Crystal & Space group & System & Theory & Remark & Result \\
\hline
monoclinic Hf$_{2}$Ir$_{3}$Ni$_{4}$ & C2/m & on the lattice of Hf2Co3Ni4 & DFT-r2SCAN & - & mean density of states in a window of roughly ±0.2 eV centred on E$_{F}$ 0.701 states/eV per atom \\
gray As & R-3m & - & rev-vdW-DF2 & - & mean density of states in a window of roughly ±0.2 eV centred on E$_{F}$ 0.076 states/eV per atom \\
tetragonal WAsBi & I4/mmm & - & DFT-r2SCAN & - & mean density of states in a window of roughly ±0.2 eV centred on E$_{F}$ 0.670 states/eV per atom \\
monoclinic Fe$_{3}$CoMn$_{2}$ & C2/m & -0.8% biaxial strain in the (001) plane & DFT-r2SCAN & - & mean density of states in a window of roughly ±0.2 eV centred on E$_{F}$ 1.303 states/eV per atom; spin polarization near the Fermi level -2.28 %; highest spin magnetic moment among all atomic sites 2.597 Bohr magnetons \\
rhombohedral Au$_{2}$NiSn & R3m & +3.6% shear strain between [1-100] and [0001] & MS0 & - & mean density of states in a window of roughly ±0.2 eV centred on E$_{F}$ 0.554 states/eV per atom; average electron speed at the Fermi level 6.200 10⁵ m/s \\
orthorhombic Ta$_{2}$RuPt & Cmmm & +0.8% uniaxial strain along [001] & DFT-PBEsol & - & mean density of states in a window of roughly ±0.2 eV centred on E$_{F}$ 0.550 states/eV per atom; ΔE vs. the undeformed cell 0.444 meV/atom; uniaxial stress (tension positive) 1.519 GPa \\
TiTe3Se & Ama2 & on the lattice of HfTe3Se & optB88-vdW & - & mean density of states in a window of roughly ±0.2 eV centred on E$_{F}$ 0.293 states/eV per atom \\
simple cubic Si & - & +1.5% biaxial strain in the (001) plane & DFT-r2SCAN & - & mean density of states in a window of roughly ±0.2 eV centred on E$_{F}$ 0.408 states/eV per atom; average electron speed at the Fermi level 13.52 10⁵ m/s \\
cubic AuZn$_{5}$ & F-43m & - & DFT-HSE06 & - & mean density of states in a window of roughly ±0.2 eV centred on E$_{F}$ 0.239 states/eV per atom \\
K2BaIrO5 & Immm & - & DFT-PBEsol & - & mean density of states in a window of roughly ±0.2 eV centred on E$_{F}$ 0.705 states/eV per atom \\
tetragonal ZrCrPt$_{6}$ & P4/mmm & on the lattice of VCrPt6 & DFT-r2SCAN & - & mean density of states in a window of roughly ±0.2 eV centred on E$_{F}$ 0.819 states/eV per atom; spin polarization near the Fermi level 39.78 %; highest spin magnetic moment among all atomic sites 3.365 Bohr magnetons \\
MoIrNi & P21/m & -1.5% biaxial strain in the (001) plane & HSEsol & - & mean density of states in a window of roughly ±0.2 eV centred on E$_{F}$ 0.522 states/eV per atom; ΔE vs. the undeformed cell 8.772 meV/atom; average in-plane stress (σ$_{xx}$ + σ$_{yy}$)/2 (tensile > 0) -6.968 GPa \\
Ni4IrCu2 & C2/m & - & DFT-HSE06 & - & mean density of states in a window of roughly ±0.2 eV centred on E$_{F}$ 0.592 states/eV per atom; Voigt–Reuss–Hill shear modulus 88.92 GPa; VRH Young's modulus 232.7 GPa; Poisson's ratio ν$_{H}$ in the Hill approximation 0.308; speed of sound (longitudinal, polycrystalline) 5.280 km/s; transverse acoustic velocity v$_{T}$ in polycrystalline form 2.780 km/s \\
tetragonal Ti$_{2}$Nb$_{2}$IrCu & P4/mmm & - & AM05 & - & mean density of states in a window of roughly ±0.2 eV centred on E$_{F}$ 0.954 states/eV per atom \\
hcp Al & P6$_{3}$/mmc & at 5 GPa & DFT-r2SCAN & - & mean density of states in a window of roughly ±0.2 eV centred on E$_{F}$ 0.375 states/eV per atom; average electron speed at the Fermi level 14.92 10⁵ m/s; enthalpy difference with respect to bcc -81.64 meV/atom \\
tetragonal Cu$_{4}$AgAl$_{5}$ & P4/mmm & on the lattice of Cu4NiAl5 & DFT-r2SCAN & - & mean density of states in a window of roughly ±0.2 eV centred on E$_{F}$ 0.287 states/eV per atom; elastic stiffness c11 153.3 GPa; elastic stiffness c12 188.3 GPa; elastic stiffness c13 179.9 GPa; elastic stiffness c33 168.8 GPa; elastic stiffness c44 73.96 GPa \\
B2 RhAl & Pm-3m & +1% biaxial strain in the (110) plane & DFT (LDA) & - & mean density of states in a window of roughly ±0.2 eV centred on E$_{F}$ 0.326 states/eV per atom; average electron speed at the Fermi level 5.087 10⁵ m/s \\
cubic CrHf$_{2}$Pd & Fm-3m & - & TASK & - & mean density of states in a window of roughly ±0.2 eV centred on E$_{F}$ 0.505 states/eV per atom \\
monoclinic TiAl$_{5}$TaFe$_{2}$ & Cm & - & DFT-PBEsol & - & mean density of states in a window of roughly ±0.2 eV centred on E$_{F}$ 0.651 states/eV per atom; spin polarization near the Fermi level 9.70 %; highest spin magnetic moment among all atomic sites 1.089 Bohr magnetons \\
Ni3O4 & Cmmm & +3% biaxial strain in the (001) plane & DFT-PBEsol & - & mean density of states in a window of roughly ±0.2 eV centred on E$_{F}$ 0.654 states/eV per atom; ΔE vs. the undeformed cell 11.27 meV/atom; average in-plane stress (σ$_{xx}$ + σ$_{yy}$)/2 (tensile > 0) 6.716 GPa \\
tetragonal Ti$_{8}$Ir & I4/mmm & at 4 GPa & DFT-r2SCAN & - & mean density of states in a window of roughly ±0.2 eV centred on E$_{F}$ 1.623 states/eV per atom \\
trigonal MgSnZnSe$_{3}$ & P3m1 & - & TM & doubtful: the cell isn't fully relaxed & mean density of states in a window of roughly ±0.2 eV centred on E$_{F}$ 0.045 states/eV per atom \\
Ta4Mo3 & C2/m & +0.5% biaxial strain in the (001) plane & DFT-PBEsol & - & mean density of states in a window of roughly ±0.2 eV centred on E$_{F}$ 0.688 states/eV per atom; ΔE vs. the undeformed cell 0.942 meV/atom; average in-plane stress (σ$_{xx}$ + σ$_{yy}$)/2 (tensile > 0) 1.959 GPa \\
monoclinic NbWGe$_{2}$Si$_{2}$ & C2/m & +0.8% biaxial strain in the (001) plane & DFT-r2SCAN & - & mean density of states in a window of roughly ±0.2 eV centred on E$_{F}$ 0.240 states/eV per atom; ΔE vs. the undeformed cell 2.186 meV/atom; average in-plane stress (σ$_{xx}$ + σ$_{yy}$)/2 (tensile > 0) 3.184 GPa \\